Simulation summary

- free-standing HfO₂ slab (parent phase: monoclinic P21/c, orientation: (001), cation layers: 7), clean surface: r²SCAN+rVV10 (remark: not checked against measurements) cation layer 1–2 spacing (surface layer = 1, avg. of both sides) 2.630 angstrom, cation layer 2–3 spacing (surface layer = 1, avg. of both sides) 2.621 angstrom, cation layer 3–4 spacing (surface layer = 1, avg. of both sides) 2.611 angstrom
- free-standing (101) slab of polar orthorhombic (Pca21) ZrO₂ with 6 cation layers, polar c axis, 37 Å² surface cell with 3 H₂O adsorbed per face and 1 H⁺ moved from the P+ face to the P− face: r²SCAN+rVV10 (remark: not checked against measurements) cation layer 1–2 spacing (numbering from the +P face) 1.708 angstrom, cation layer 2–3 spacing (numbering from the +P face) 1.875 angstrom, cation layer 3–4 spacing (numbering from the +P face) 1.840 angstrom, cation layer 4–5 spacing (numbering from the +P face) 1.815 angstrom, cation layer 5–6 spacing (numbering from the +P face) 1.821 angstrom
- a free-standing (101) film of 5 cation layers cut from tetragonal (P42/nmc) Hf0.5Zr0.5O2, indexed on a 3.6 × 3.6 × 5.2 Å cell, Hf and Zr in alternate planes, with 6 H2O taken up on each face per 45 Å² cell: r²SCAN+rVV10 (remark: not checked against measurements; some molecules are loosely bound and turn easily; sensitive to the arrangement of H) cation interlayer distance d_1,2, counted from the higher-vacuum-level face 2.975 angstrom, cation interlayer distance d_2,3, counted from the higher-vacuum-level face 2.960 angstrom, cation interlayer distance d_3,4, counted from the higher-vacuum-level face 2.958 angstrom, cation interlayer distance d_4,5, counted from the higher-vacuum-level face 2.976 angstrom
- unsupported ultrathin film of rutile-phase TiO₂ (P42/mnm) consisting of 10 cation planes parallel to (001), 2×2 cell, with 2 × (O replaced by 2 F) on each face per 84 Å² cell: r²SCAN+rVV10 (remark: not checked against measurements) cation layer 1–2 spacing (surface layer = 1, avg. of both sides) 1.044 angstrom, cation layer 2–3 spacing (surface layer = 1, avg. of both sides) 1.859 angstrom, cation layer 3–4 spacing (surface layer = 1, avg. of both sides) 1.181 angstrom, cation layer 4–5 spacing (surface layer = 1, avg. of both sides) 1.762 angstrom, cation layer 5–6 spacing (surface layer = 1, avg. of both sides) 1.215 angstrom
- 12-cation-layer α-Al₂O₃(101̄0) slab (corundum, R3̄c) in vacuum, indices for (a, b, c) = (4.8, 4.8, 13.0) Å, 3 H₂O(ads) per 62 Å² on each side: r²SCAN+rVV10 (remark: not checked against measurements) cation layer 1–2 spacing (surface layer = 1, avg. of both sides) 1.421 angstrom, cation layer 2–3 spacing (surface layer = 1, avg. of both sides) 1.383 angstrom, cation layer 3–4 spacing (surface layer = 1, avg. of both sides) 1.371 angstrom, cation layer 4–5 spacing (surface layer = 1, avg. of both sides) 1.370 angstrom, cation layer 5–6 spacing (surface layer = 1, avg. of both sides) 1.372 angstrom, cation layer 6–7 spacing (surface layer = 1, avg. of both sides) 1.372 angstrom
- a free-standing (10-10) film of 6 cation layers cut from wurtzite (P63mc) ZnO, in-plane lattice relaxed, with areas as cut, bare: r²SCAN+rVV10 (remark: not checked against measurements) cation layer 1–2 spacing (surface layer = 1, avg. of both sides) 2.668 angstrom, cation layer 2–3 spacing (surface layer = 1, avg. of both sides) 2.748 angstrom, cation layer 3–4 spacing (surface layer = 1, avg. of both sides) 2.758 angstrom
- free-standing (110) film of 12 cation layers cut from zinc blende (F-43m) AlN, pristine surface, indexed using lattice parameters 4.4, 4.4 and 4.4 Å: r²SCAN+rVV10 (remark: not checked against measurements) cation layer 1–2 spacing (surface layer = 1, avg. of both sides) 1.303 angstrom, cation layer 2–3 spacing (surface layer = 1, avg. of both sides) 1.603 angstrom, cation layer 3–4 spacing (surface layer = 1, avg. of both sides) 1.526 angstrom, cation layer 4–5 spacing (surface layer = 1, avg. of both sides) 1.548 angstrom, cation layer 5–6 spacing (surface layer = 1, avg. of both sides) 1.541 angstrom, cation layer 6–7 spacing (surface layer = 1, avg. of both sides) 1.543 angstrom